Simulation summary

Task: estimate the r2SCAN molecular dynamics result for the recoil ejection of MoF from the surface of initially clean Mo(110) with 7.2 F atoms added per nm² (whole MoF group kicked away from the surface along its normal, ligands shared with neighbours included, 10 Mo-Mo, 1 Mo-F and 2 F-Mo surface bonds, Mo 1.40 Å below the topmost atom, 0.84 nm² slab cell at 0 K, single trajectory, 9.206 eV recoil).
Answer: atomic-sphere magnetic moment of the MoF group at t = 14.59 fs 0.00 Bohr magnetons, atomic-sphere magnetic moment of the MoF group at t = 30.01 fs 2.13 Bohr magnetons, atomic-sphere magnetic moment of the MoF group at t = 47.19 fs 2.94 Bohr magnetons, atomic-sphere magnetic moment of the MoF group at t = 65.82 fs 3.48 Bohr magnetons, atomic-sphere magnetic moment of the MoF group at t = 90.7 fs 3.78 Bohr magnetons and atomic-sphere magnetic moment of the MoF group at t = 120.12 fs 3.67 Bohr magnetons